Simulation summary

Al2MgTe4 (R-3m, rhombohedral) by HSE06+D3 → calculated direct gap Eg^dir 1.67 eV, calculated energy gap including spin-orbit interaction 1.07 eV, mass per unit volume 4.77 g/cm^3, energy above the convex hull of competing phases 24 meV atom⁻¹
B3BaHN4 (Pnma, orthorhombic) by hybrid DFT (HSE06) → calculated direct gap Eg^dir 3.79 eV
Mn2O8Ti3 (P4_332, cubic) by hybrid DFT (HSE06) → calculated direct gap Eg^dir 3.91 eV, mass per unit volume 4.08 g/cm^3, energy above the convex hull of competing phases 8 meV atom⁻¹
Ag3Mg2AsO6 (C2/m) by r²SCANh → calculated direct gap Eg^dir 2.06 eV, calculated energy gap including spin-orbit interaction 2.04 eV, mass per unit volume 6.29 g/cm^3, energy above the convex hull of competing phases -24 meV atom⁻¹